GaN(10-10), with one F on each top Ga and one H on each top N
functional: HSE06 ΔSCF on r2SCAN+rVV10 geometries
remark: its lab check passed, but had no case like this
core-level N 1s binding energy (interior line, about 6 Å deep, from the vacuum level, calibrated to one measured line): 403.88 eV

one C atom in Ti(0001) (substitutional site, top surface layer), C relaxes off the site
functional: r2SCAN+rVV10 on rescaled rev-vdW-DF2 geometries
remark: the same calculation in rev-vdW-DF2 missed its lab check on pure metals; magnetic, but relaxed without spin; a whole plane shifted sideways, so it may depend on the slab's size
substitution energy (C taken from gaseous CH4 minus 2 H2, Ti returned to solid Ti): 0.96 eV

reaction of the F⁻ anion with Si(OH)3–NHCH3 (model compound for SiCN) that cleaves the Si–N linkage in water, 3 further explicit waters, etchant at 1 mol/L, associative path
functional: LC-ωPBE-D3(BJ)/SMD//B3LYP-D4
remark: this method missed its lab check; ωB97M-V's Si-N barriers are far below those from measured etch rates
Gibbs energy barrier at 25 °C (largest rise from the reactants or any minimum reached first): 47.6 kJ/mol
log10 of the Eyring rate per bond in s⁻¹ (25 °C, 1 mol/L of etchant): 4.5

reaction Mo((CH3)3CN)2(N(CH3)2)2* → Mo(CH3C(CH2)(CH3)N)((CH3)3CN)(N(CH3)2)2* + H* on Mo(110) precovered with 1.7 N(CH3)2 per nm², 1.75 nm² cell
functional: RPBE//rev-vdW-DF2
energy of the transition state relative to the gas-phase reactant: 1.13 eV
energy of the transition state less that on the clean surface, both relative to the gas: 0.62 eV

clean W(110) surface, reaction Mo(cht)(CO)3 → C10H7MoO3* + H* (by C-H scission; Mo(cht)(CO)3 = tricarbonyl(cycloheptatriene)molybdenum) at a full inhibitor layer of bis(dimethylamino)dimethylsilane (bound by SiMe2(NMe2)2 → SiC4H12N* + C2H6N*; 1.3 per nm²), less one molecule per cell,, 1.48 nm² cell, gas at 10 Pa
functional: transition-state theory on optB88-vdW//r2SCAN+rVV10
remark: not checked against measurements; with estimated vibrations
Arrhenius activation energy of the reaction from the adsorbed state (250 °C): 0.71 eV
log10 of the rate constant of the reaction from the adsorbed state in s⁻¹ (250 °C): 6.3
log10 of the reverse rate constant in s⁻¹ (250 °C): 5.0
log10 of the reaction probability per collision (250 °C): 0.0

non-crystalline InGaZnO4 formed by cooling at 270 kelvin per picosecond, O atom (bonded to 2 In and 1 Ga; 3.37 Å from the defect) at interstitial H (charge +1; as a hydroxyl; nearest metals Ga at 2.4 Å, Ga at 2.6 Å, In at 2.7 Å, In at 2.8 Å and Ga at 2.9 Å)
functional: r2SCAN meta-GGA
remark: such values missed their lab check; a learned potential made the glass
quadrupole coupling C_Q of ¹⁷O: 3.02 MHz
field-gradient asymmetry η: 0.66

BH3/Cu(111)
functional: r2SCAN+rVV10//rev-vdW-DF2
remark: the same calculation in rev-vdW-DF2 missed its lab check on binding energies
harmonic free energy of adsorption at 10 Pa (200 °C): -0.63 eV
harmonic free energy of adsorption at 10 Pa (300 °C): -0.39 eV
harmonic free energy of adsorption at 10 Pa (400 °C): -0.16 eV

solid Ti(C8H11)2Cl2 (C8H11 has SMILES Cc1c[c-](C)cc1C), molecular crystal, space group C2/c, 2 formula units per primitive cell
functional: rev-vdW-DF2
remark: this method missed its lab check on differences between like compounds; this functional's sublimation energies depend on the pseudopotentials
static sublimation energy (no vibrations): 139.5 kJ/mol
sublimation enthalpy at 298 K (estimated as the static energy minus 2RT): 134.6 kJ/mol
energy to separate the crystal into unrelaxed molecules: 153.6 kJ/mol
energy change of a free molecule on relaxing from its shape in the crystal: -14.1 kJ/mol

monolayer SnSe in the SnS structure, at -4% biaxial strain, relaxed from a polar start
functional: HSE06 on r2SCAN+rVV10 geometries
remark: not checked against measurements
valence band maximum relative to the vacuum above (at 0.75 of the way from Γ to X): -4.481 eV
conduction band minimum relative to the vacuum above (at 0.80 of the way from Γ to Y): -3.072 eV

TiN(111), with a full layer of O in the places of the next N, and H on one O in three, surface Ti atom (bonded to 3 O, and to 2 O of the adsorbate; 0.6 Å above the adsorbate-free surface's top heavy atom) beside reacted O2 (turned into HO2 (with H from the slab, on Ti)), coverage 1.08 per nm²
functional: RPBE ΔSCF on r2SCAN+rVV10 geometries
remark: its lab check passed, but had no case like this; an idealized termination; its calibration, in a metal, may not carry over; other products may be lower
core-level Ti 2p3/2 binding energy (from the Fermi level, calibrated to one measured line): 455.85 eV

the gas-phase reaction Co(dmp)3 → Co(dmp)2 + dmp, dmp: 3-dimethylaminopropyl
functional: a collision-limit estimate on r2SCAN-D4//PBE0-D3(BJ)
remark: not checked against measurements; a ground state's spin is unsure
log10 of an upper bound on the high-pressure rate constant in s⁻¹ (200 °C): 8.3
log10 of an upper bound on the high-pressure rate constant in s⁻¹ (300 °C): 10.8
log10 of an upper bound on the high-pressure rate constant in s⁻¹ (400 °C): 12.5

the gas-phase dissociative ionization e⁻ + WCp(CO)2(NO) → WCp(CO)2⁺ + NO + 2 e⁻
functional: PBE0-D3(BJ)//ωB97X-D3(BJ)
remark: not checked against measurements; a ground state's spin is unsure
thermochemical threshold energy at 0 K: 11.06 eV

SiO2 on Si(001), Si atom (bonded to 1 Cl at 2.06 Å and 3 Si at 2.32 to 2.41 Å; bonded to the added Cl; 0.8 Å into the Si from the interface) at a Si dangling bond (backed by three Si, a model of the Pb1 centre) with added Cl (charge 0; at the interface) in a stack
functional: r2SCAN ΔSCF on HSE06 geometries
remark: atoms' shifts narrowly missed their lab check; one small model of the interface; the frozen core made Si's shifts 12% too large in test molecules
core-level Si 2p binding-energy shift (relative to the same atom without the defect): 0.68 eV

bare Si0.5Ge0.5(100), with buckled dimers (p(2×2)), Si atom (in C3H9Si; bonded to 3 C, and to Ge of the surface) of reacted SiMe3Cl (split into C3H9Si (on Ge) and Cl (on Si)), coverage 0.82 per nm²
functional: r2SCAN ΔSCF on r2SCAN+rVV10 geometries
remark: its lab check passed, but had no case like this; one random arrangement of the alloy; other products may be lower
core-level Si 2p3/2 binding energy (from the vacuum level of the adsorbate-free surface, calibrated to one measured line): 104.78 eV
core-level Si 2p3/2 binding-energy shift (relative to the substrate's own line): 0.57 eV
initial-state part of the Si 2p3/2 shift (relative to the substrate's own line): -0.50 eV
final-state (screening) part of the Si 2p3/2 shift (relative to the substrate's own line): 1.07 eV

Ir [Fm-3m, #225], kink in a ledge lying along [011] on the (100) surface plane, unreconstructed, from the vicinal (11 -2 1) surface with kinks 8.1 Å apart and terraces 9.9 Å wide
functional: GGA-PBEsol
remark: the same calculation in r2SCAN+rVV10 missed its lab check
kink formation energy: 297 meV
mean distance between thermal kinks (estimated at 25 °C for independent kinks): 14000 nm
mean distance between thermal kinks (estimated at 200 °C for independent kinks): 200 nm
mean distance between thermal kinks (estimated at 400 °C for independent kinks): 23 nm

SiO2(101) (α-cristobalite, single SiOH: 4.9 nm⁻²), C atom (in CH3Cl3Ta; bonded to 3 H and Ta) of the adsorbed product of the step O-TaCl4* + AlMe3 → O-TaMeCl3* + AlMe2Cl (earlier: TaCl5 binds at O-H and loses Cl as HCl), coverage 0.61 per nm²
functional: r2SCAN ΔSCF on r2SCAN+rVV10 geometries
remark: its lab check passed, but had no case like this; the product may have lower forms
core-level C 1s binding energy (from the vacuum level of the adsorbate-free surface, calibrated to one measured line): 289.62 eV

Be and Ti co-doped wurtzite AlN (12.5% and 12.5% of cation sites, respectively), stress-free, one quasi-random Al36Be6Ti6N48 cell
functional: DFT-LDA
remark: the same calculation in r2SCAN+rVV10 missed its lab check
electromechanical coupling kt²: 16.2 %

process GeH(CF3)(g) + e⁻ → Ge(CF3)(g) + H⁺(g) + 2e⁻
functional: PBE0-D3(BJ)//ωB97X-D3(BJ)
remark: not checked against measurements
thermochemical threshold energy at 0 K: 16.45 eV

AlN(0001) with 3/4 ML NH2 and 1/4 ML NH3 on the top-layer Al atoms, reaction N-H* + MoCl5 → N-MoCl4* + HCl, 1.00 nm² cell, gas at 10 Pa
functional: transition-state theory on r2SCAN+rVV10
remark: this method missed its lab check on sticking probabilities; a lower path may exist; a proton moves first, over the path's highest saddle; other bonds change too; the polar slab has an unscreened field
log10 of the reverse rate constant in s⁻¹ (250 °C): -3.0
log10 of the reaction probability per collision (250 °C): -3.2

P21/c monoclinic phase of ZrO2 with Ba dopants at 6.25% of cation sites and charge-neutralizing O vacancies at 3.12% of sites, clamped to the polar phase's (111) plane at 0% biaxial strain, in its own lowest orientation, one quasi-random Zr30Ba2O62 cell
functional: r2SCAN meta-GGA
remark: not checked against measurements; the monoclinic phase is strongly distorted
mean static permittivity (at fixed strain): 22.5
static permittivity normal to the film (at fixed strain, with its long axis at about 55° to the film's normal, its twofold axis at about 55° to the film's normal and the normal within its obtuse angle): 25.1
mean optical permittivity: 4.98
lowest principal static permittivity (at fixed strain): 20.1
middle principal static permittivity (at fixed strain): 22.1
highest principal static permittivity (at fixed strain): 25.4

Ga2O3 in the amorphous state, O atom (bonded to 3 Ga; 3.34 Å from the defect) at an O vacancy (charge 0; the missing O was bonded to 3 Ga; nearest metals Ga at 1.5 Å, Ga at 1.6 Å, Ga at 2.5 Å, Ga at 3.3 Å and Ga at 3.3 Å)
functional: HSE06 on r2SCAN geometries
remark: such values missed their lab check; a learned potential made the glass
quadrupole coupling C_Q of ¹⁷O: 5.81 MHz

amorphous In-Ga-Zn oxide (In:Ga:Zn = 3:1:2), In atom (neighbours O at 2.04, 2.05, 2.10, 2.21 and 2.30 Å; nearest metal In at 3.06 Å; 2.0 Å from the defect) at an O vacancy (charge +2; the missing O was bonded to 4 In; nearest metals In at 2.0 Å, In at 2.3 Å, In at 2.4 Å, In at 2.4 Å and Ga at 3.3 Å)
functional: LAK on r2SCAN geometries
remark: such values missed their lab check, which had only other elements; a learned potential made the glass; includes a lasting rearrangement of the glass
quadrupole coupling C_Q of ¹¹⁵In: -200 MHz
field-gradient asymmetry η: 0.17

amorphous multicomponent oxide with In, Ga and Zn cations in a mole ratio of 1:2:1, O atom (bonded to 1 In and 2 Ga; 3.96 Å from the defect) at interstitial H (charge -1; as a hydroxyl; nearest metals In at 2.5 Å, In at 2.6 Å, In at 2.6 Å, Ga at 2.9 Å and In at 3.0 Å)
functional: r2SCAN meta-GGA
remark: such values missed their lab check; a learned potential made the glass; it may ionize in a larger cell; metals trap two of the electrons, and in HSE06 such forms are almost never as stable as charge +1; includes a lasting rearrangement of the glass
quadrupole coupling C_Q of ¹⁷O: 4.50 MHz
field-gradient asymmetry η: 0.40

shorted metal-ferroelectric-metal structure of Pca2_1 Hf0.5Zr0.5O2(111) with Ru(0001) as top and bottom electrodes, 6 cation planes thick, ordered alloy, hcp Ru strained to fit the film, abrupt single-domain model, polarization counted from cubic fluorite, with 1/2 N added for each outermost cation at its top interface, polarized away from the top interface, at the interface that the polarization points toward
functional: r2SCAN+rVV10
remark: not checked against measurements
distance from the film's outermost cations to the electrode's first plane: 2.82 Å
buckling of the electrode's first plane: 0.15 Å
Bader charge of the nearer half of the electrode: -0.65 e/nm²
mean Bader charge of the film's outermost O: -1.27 e
greatest height of the film's O beyond its outermost cations: 0.80 Å